Calculated properties

Calculations on RbLiRhF<sub>6</sub> (space group No. 149) with PBEsol yield a volume of 16 Å3/atom.
Calculations on C<sub>7</sub>H<sub>6</sub>FN<sub>3</sub>O<sub>4</sub>S<sub>2</sub> (space group No. 1) (biaxially strained by +1.2% in the (001) plane) with rVV10 (remark: doubtful) yield an electron effective mass of 6.22 m₀.
Calculations on TiPt<sub>2</sub>S<sub>2</sub>Se<sub>4</sub> (space group No. 156) (at 1 gigapascals) with rVV10 yield an electronic density of states near the Fermi level (within about 0.2 eV) of 0.326 states/eV per atom.
Calculations on AgTlO2 (space group R-3m) with SevenNet-0 (machine-learned potential) yield an incompressibility of 82 GPa.
Calculations on In<sub>4</sub>Al<sub>3</sub>Sb<sub>2</sub>As<sub>5</sub> (space group No. 160) (biaxially strained by -0.8% in the (10-10) plane) with r2SCAN yield a c-axis length of 73.09 angstrom, a volumetric mass density of 4.979 g/cm^3, a mean nearest-neighbour distance of 2.566 angstrom, a d<sub>min</sub>(Al–first shell) of 2.438 angstrom, a longest Al–X distance (X = first-shell neighbor) of 2.660 angstrom and a strain perpendicular to the (10-10) plane of 0.609 %.
With LDA, we obtain for VReFe<sub>4</sub> (space group No. 216) (biaxially strained by -1% in the (001) plane) an E<sub>strain</sub> of 3.621 meV per atom and a mean biaxial stress (tension positive) of -5.291 GPa.
Calculations on RhC6N6H3 (space group P-31m) with HSE06 yield a calculated bandgap of 7.1 eV.
Calculations on Sc3Se2S2 (space group C2/m) (-2% uniaxial strain along [010]) with r2SCAN yield a calculated bandgap of 0.0 eV.